Calculated properties

HISS+SOC gives Ga4HgZnPd2La2 (space group C222) (remark: doubtful: the cell and its end members may not have kept one structure) an energy of mixing ΔE_mix (reference states: LaPdZnGa2 and LaPdHgGa2, both in space group I-4m2) of -3.109 meV per atom.